Computed values

At the r²SCAN+rVV10 level, the reaction Sn-O + HBr → Sn-Br + H-O of one molecule with one Sn-O bond in non-crystalline SnO2 (one typical site with d(Sn–O) = 2.17 Å, CN(attacked Sn) = 6 O, CN(leaving O) = 3 Sn, ∠Sn–O–Sn = 101° and 106° to this bond, no molecule present yet) (remark: a learned potential made the glass) shows a net atomic charge on the attacked Sn (Bader) of 2.55 e and an atoms-in-molecules (AIM) net charge of the leaving oxygen of -1.28 e.